KBaBi2O6 (Fm-3m) was studied in r2SCAN, where its bulk modulus B_0 equals 124 GPa.
Within r2SCAN, IrRe2B6 (Cmcm) is found to have a bulk modulus B_0 of 340 GPa.
Within r2SCAN, PtI2 (R-3) is found to have a bulk modulus B_0 of 9 GPa.
VMg2CO2 (I4/mmm) was studied in r2SCAN, where its bulk modulus B_0 equals 198 GPa.
AlScO3 (R3c) was studied in r2SCAN, where its bulk modulus B_0 equals 195 GPa. In experiments on AlScO3 (orthorhombic perovskite, Pnma), the bulk modulus is 232 GPa (298 K).
A15 AuTi3 was studied in r2SCAN, where its bulk modulus B_0 equals 145 GPa.
Ni3U (P63/mmc) was studied in r2SCAN, where its bulk modulus B_0 equals 165 GPa.
ScMg2CuTe4 (I-42m) was studied in r2SCAN+rVV10, where its bulk modulus B_0 equals 44 GPa.
Sn2BaLi2Te4 (R-3m) was studied in r2SCAN+rVV10, where its bulk modulus B_0 equals 36 GPa.
Within r2SCAN+D4, ZrY5N4F4 (R-3m) is found to have a bulk modulus B_0 of 122 GPa.
Within r2SCAN, Si2CTe (P-421m) is found to have a bulk modulus B_0 of 36 GPa.
Within r2SCAN, AlCu3Li8Si4 (P-43m) is found to have a bulk modulus B_0 of 70 GPa.
BeMgO2 (P3m1) was studied in r2SCAN+U, where its bulk modulus B_0 equals 166 GPa.
NpWO6 (R-3) was studied in r2SCAN+U, where its bulk modulus B_0 equals 38 GPa.
Ni7CoB8 (Cmm2) was studied in r2SCAN, where its bulk modulus B_0 equals 283 GPa.
Within r2SCAN+rVV10, Cs4OCl2 (Cmmm) is found to have a bulk modulus B_0 of 12 GPa.
Within r2SCAN, Be2SiO4 (I-42m) is found to have a bulk modulus B_0 of 156 GPa. In the lab, Be2SiO4 (phenakite, R-3) shows a bulk modulus of 201 GPa (high-pressure diffraction).
Ca2BaP2 (P-3m1) was studied in r2SCAN+rVV10, where its bulk modulus B_0 equals 44 GPa.
Within r2SCAN, NbTiB4 (P6/mmm) is found to have a bulk modulus B_0 of 278 GPa.
PrMoN3 (I41) was studied in r2SCAN, where its bulk modulus B_0 equals 140 GPa.
Mo2O3 (Ia-3) was studied in r2SCAN+U, where its bulk modulus B_0 equals 186 GPa.
Within r2SCAN, Ba6SnNb4O18 (R-3m) is found to have a bulk modulus B_0 of 127 GPa.
Within r2SCAN, ThBiEr2O4 (P4/mmm) is found to have a bulk modulus B_0 of 100 GPa.
1T-SiTe2 was studied in r2SCAN+D4, where its bulk modulus B_0 equals 31 GPa.
Within PBEsol, ScYSe3 (Pnma) is found to have a bulk modulus B_0 of 67 GPa.
Within PBEsol, Zn3Zr (P63/mmc) is found to have a bulk modulus B_0 of 115 GPa.
Within r2SCAN, PtLi4 (I4/m) is found to have a bulk modulus B_0 of 39 GPa.
Within r2SCAN+rVV10, Te3Se (P3121) is found to have a bulk modulus B_0 of 22 GPa.
Ge2Si2OS7 (I41/a) was studied in r2SCAN, where its bulk modulus B_0 equals 12 GPa.
MgK2Te2 (Cmc21) was studied in r2SCAN+rVV10, where its bulk modulus B_0 equals 20 GPa.
Within r2SCAN, Ni4Pr3Ca (P-6m2) is found to have a bulk modulus B_0 of 43 GPa.
Ba2NaGe2 (P4/mbm) was studied in r2SCAN, where its bulk modulus B_0 equals 25 GPa.